1. SnIn8Mg2 [P4/mmm, no. 123]: DFT-r2SCAN shear modulus of elasticity 8.5 GPa, elastic modulus 24.1 GPa, Poisson ratio (ν) 0.41, theoretical density 6.36 g/cm³, incompressibility K 43.5 GPa, AU 0.47
2. V2SiO5 [Fddd, no. 70]: r²SCAN+U mean V spin magnetic moment including the spin polarization it induces 2 μ_B
3. UKRbO4 [I4mm, no. 107]: DFT-r2SCAN theoretical Eg^dir 2.25 eV, theoretical band gap including spin-orbit coupling 1.64 eV
4. Ba2PtGa [P21/m]: DFT-r2SCAN V/N 32.6 Å^3/atom
5. ScZr2Rh3 [P4/mmm]: DFT-r2SCAN interband part of Im ε(ω) at a photon energy of 0.5 eV 69, interband part of Im ε(ω) at a photon energy of 0.75 eV 32, interband part of Im ε(ω) at a photon energy of 1 eV 20, interband part of Im ε(ω) at a photon energy of 1.25 eV 16, interband part of Im ε(ω) at a photon energy of 1.5 eV 15, interband part of Im ε(ω) at a photon energy of 2 eV 11
6. Ga6NiBa [P4/mmm, no. 123]: DFT-r2SCAN width of the energy range where the principal components of Re ε differ in sign 0.00 eV, average interband contribution to Im(ε) in the 800–2500 nm range 38
7. Pd2TlS3 [R-3m, no. 166]: r²SCAN shifted to the HSE06 gap theoretical onset–gap separation (E_onset − E_gap) 0.19 eV, direct optical absorption onset E_onset at 10 μm⁻¹ 1.98 eV, α_dir(589 nm) 34 per μm, limiting efficiency of a 0.5-micrometre-thick solar cell based on the direct absorption spectrum 24.5 %
8. CH3KO4S [P21/c]: r²SCAN+rVV10 rate of change of the band gap with pressure 151 meV/GPa, theoretical ∂Eg/∂(ln V) -3.30 eV, theoretical rate of change of the minimum vertical gap with the natural logarithm of volume -3.35 eV, incompressibility K 21.8 GPa